DFT results

rhombohedral ZnSc2O (10-17) [#166] by r2SCAN meta-GGA → work function Φ 3.15 eV
orthorhombic NbTiAs (112) [#62] by r2SCAN meta-GGA → work function Φ 4.06 eV
tetragonal Hf2N (101) [#136] by DFT (PBEsol) → work function Φ 3.30 eV
orthorhombic NiLa2 (001) [#62], spin-paired calculation by r2SCAN meta-GGA → work function Φ 2.32 eV
tetragonal GaTa4B (001) [#125] by r2SCAN meta-GGA → work function Φ 4.79 eV
ScHf2N3 [P-3m1], (10-13) surface by r2SCAN meta-GGA → work function Φ 2.68 eV
trigonal Al2CaGe2 (10-11) [#164] by r2SCAN meta-GGA → work function Φ 3.55 eV
rhombohedral ScYS2 (10-14) [#166] by r2SCAN meta-GGA → work function Φ 2.46 eV
monoclinic SnGa2Mn2 (010) [#12] by r2SCAN meta-GGA → work function Φ 4.38 eV
Zr4Co2In5 [P2/m], (10-1) surface by r2SCAN meta-GGA → work function Φ 4.51 eV
tetragonal Ni5Fe4 (301) [#139] by r2SCAN meta-GGA → work function Φ 4.92 eV
orthorhombic Ga3PdSr (011) [#63] by DFT (PBEsol) → work function Φ 3.80 eV